{"formula": "gas-phase reaction AuMe(CNMe) → AuMe + CNMe", "case": "CNMe: methyl isocyanide", "xc": "CCSD(T)//PBE0-D3(BJ)", "bond dissociation enthalpy at 298 K [kJ/mol]": 164.1}
{"formula": "gas-phase reaction IrCp(C2H4)(CO) → IrCp(CO) + C2H4", "xc": "PBE0-D3(BJ)", "remark": "not checked against measurements; a ground state's spin is unsure", "bond dissociation enthalpy at 298 K [kJ/mol]": 257.9, "reaction entropy at 298 K and 1 bar [J/(mol K)]": 181}
{"formula": "the gas-phase reaction TeMeI → TeMe + I", "xc": "PBE0-D3(BJ)", "remark": "spin-orbit coupling is treated only roughly", "bond dissociation enthalpy at 298 K [kJ/mol]": 169.9, "reaction entropy at 298 K and 1 bar [J/(mol K)]": 110}
{"formula": "gas-phase reaction YCp2(NEtMe) → YCp2 + NEtMe", "xc": "ωB97M(2)//PBE0-D3(BJ)", "remark": "not checked against measurements", "bond dissociation enthalpy at 298 K [kJ/mol]": 350.6}